DFT results

| formula | space group | system | theory | remark | result |
|---|---|---|---|---|---|
| quartz (silica) | P3_221 | B–F defect pair (B_Si–F_O), charge -1, spin 1/2, about C1 symmetry | DD-PBE0 on HSE06 geometries | this charge is never the stable one | total boron spin population 0.01 electrons; total fluorine spin population 0.11 electrons; total oxygen spin population 0.23 electrons; total silicon spin population 0.66 electrons |
| cubic boron nitride | F-43m | C on the B site (C_B), charge 0, spin 1/2, about C3v symmetry | r²SCAN on HSE06 geometries | this charge is never the stable one | total boron spin population 0.20 electrons; total carbon spin population 0.55 electrons; total nitrogen spin population 0.25 electrons |
| 4H-silicon carbide | - | B–B defect pair (B_Si–B_Si), 4H polytype, charge -1, spin 1/2, on the hexagonal site of Si and the hexagonal site of Si, about C1 symmetry | PBEsol on HSE06 geometries | - | total boron spin population 0.05 electrons; total carbon spin population 0.86 electrons; total silicon spin population 0.09 electrons |